Simulation summary

LuVO3 in Pm-3m was studied in DFT-PBEsol, where its crystallographic density D$_{x}$ equals 8.607 g/cm3, its average nearest-neighbor distance equals 2.032 Å, its lattice parameter a equals 3.753 Å and its average nearest-neighbor distance at the 12-coordinate Lu site equals 2.654 Å.

HfZr2GeO8 in P-4m2 (at 10 GPa) was studied in GLLB-SC, where its electron effective mass m* equals 0.45 m₀.

Within DFT-PBE, Al$_{2}$Ga$_{6}$NP$_{7}$ in Pm ((100) biaxial strain, ε$_{∥}$ = +1.6%, ε$_{⊥}$ = 0) is found to have an electron effective mass m* of 0.12 m₀.

SnZnCu$_{2}$O$_{4}$ in P4mm (P = 4 GPa) was studied in r²SCAN+D3(BJ), where its density of states within about 0.2 eV of the Fermi energy equals 0.251 states/eV per atom.

Sn$_{2}$Cu$_{5}$Ag in Pm (under biaxial strain of -2% in the (010) plane) was studied in optB88-vdW (remark: doubtful), where its density of states within about 0.2 eV of the Fermi energy equals 0.265 states/eV per atom.

Ga$_{3}$InSe$_{3}$S in P3m1 (uniaxial [0001] strain of +0.5%) was studied in PBE+D3(BJ), where its lattice parameter a equals 3.792 Å, its cell length c equals 16.13 Å, its crystallographic density D$_{x}$ equals 4.902 g/cm3, its average nearest-neighbor distance equals 2.482 Å, its shortest center-to-vertex distance in the Ga coordination polyhedron equals 2.447 Å and its maximum first-shell bond length around gallium equals 2.627 Å.

A two-dimensional (2D) nanosheet of SnSe (+2% in-plane biaxial strain) was studied in DFT (r2SCAN) (remark: doubtful: it relaxed to a cell whose proportions differ from the given one's by over 8%), where its ionization potential (IP) equals 4.96 eV.

TiZr$_{2}$SiO$_{8}$ in Cmmm (-3% strain along the [100] axis, no transverse cell relaxation) was studied in DFT (r2SCAN), where its directional harmonic mean hole mass ⟨1/m$_{h}$*⟩⁻¹ equals 1.916 m₀, its strain energy per atom equals 15.95 meV atom⁻¹ and its tension-positive uniaxial stress equals -16.14 GPa.

Sn$_{3}$ZnO$_{4}$ in I4mm (uniaxial [001] strain of -2%) was studied in r²SCAN+D3(BJ), where its computed smallest valence-to-conduction band gap at the same k-point equals 2.096 eV.

Within MACE-MPA-0 (machine-learned potential), NbZrHfN$_{3}$ in I4mm is found to have a c$_{44}$ of 80.75 GPa, a Hill-averaged Poisson ratio of 0.320, an aggregate compressional wave velocity V$_{P}$ of 6.726 km s⁻¹, a v$_{t}$ (polycrystal) of 3.458 km s⁻¹ and an elastic Debye temperature θ$_{D}$ of 507.8 K.

K2CdSiSe4 in I-4 (+0.5% uniaxial strain along [110]) was studied in PET-OMAD-S (machine-learned potential), where its volume per atom equals 29.2 A^3/atom.

FePt2Ni5 in P4/mmm (-1.5% biaxial strain in the (001) plane) was studied in PET-OMat-S (machine-learned potential), where its strain energy per atom equals 4.113 meV atom⁻¹ and its direction-averaged in-plane stress σ$_{ip}$ (positive for tension) equals -3.576 GPa.